Computed values

Within LAK, Hf2Ti4PdSb (Pm) is found to have a density of states within about 0.4 eV of the Fermi level of 0.978 states/eV per atom.
Within HSE, a zirconium-on-scandium substitution in Rh5Sc2B2Ge (No. 127) (substitution level 1/8) is found to have a density of states within about 0.4 eV of the Fermi level of 0.181 states/eV per atom.
Within r²SCAN, a (11-20) slab of HfPo (No. 194) (5.6 Å thin film) is found to have a density of states within about 0.4 eV of the Fermi level of 0.639 states/eV per atom.
Within HSE, a silver-on-palladium substitution in Zn3AuPd2 (No. 123) (12.5% Ag substitution) is found to have a density of states within about 0.4 eV of the Fermi level of 0.270 states/eV per atom.